{"formula": "Cu2ZnSnSeTe3", "sg": "Cm", "case": "+1% biaxial strain in the (001) plane", "xc": "HSEsol", "strain energy [meV/atom]": 1.166, "average in-plane normal stress (+ tensile, − compressive) [GPa]": 0.697}